LaZrSb in P4/nmm / GGA-PBE / magnetic moment per atom: 0.11 μB/atom
monoclinic CsO₃Pa in C2/m / r2SCAN+rVV10 / magnetic moment per atom: 0.00 μB/atom